We ran RPBE on diffusion of the pair of substitutional In and a vacancy on Al sites along the Σ5 (210)[001] symmetric tilt grain boundary in L12 Al3Sc (remark: not checked against measurements) and found that its segregation energy relative to the same defect in bulk Al$_3$Sc (negative = favourable) is -1.17 eV.